## a free-standing (001) film of 6 cation layers cut from antipolar orthorhombic (Pbca) HfO2, indexed on a 10.0 × 5.2 × 5.0 Å cell, with 5 H2O taken up on each face per 52 Å² cell
r²SCAN+rVV10 results
remark: not checked against measurements
⟨q_Bader⟩ of cations in cation layer 1 (surface layer = 1, average of both faces): 2.65 e
⟨q_Bader⟩ of cations in cation layer 2 (surface layer = 1, average of both faces): 2.66 e
⟨q_Bader⟩ of cations in cation layer 3 (surface layer = 1, average of both faces): 2.66 e